{"formula": "a-WO3", "case": "reaction W-O + NH3 → W-NH2 + H-O of one molecule with one W-O bond, at one 1.83 Å W–O bond picked for a low product, with the attacked W bonded to 6 O, and the leaving O to 2 W at 112° to the bond, with the molecule next to it before reaction", "xc": "r2SCAN+rVV10", "remark": "a learned potential made the glass; other bonds change too; its cells are open ones, with large voids", "distance from the attacked W to the leaving O [Å]": 1.85, "distance from the attacked W to the molecule's N [Å]": 2.24, "distance from the molecule's N to the transferred H [Å]": 1.03, "distance from the leaving O to the transferred H [Å]": 3.48}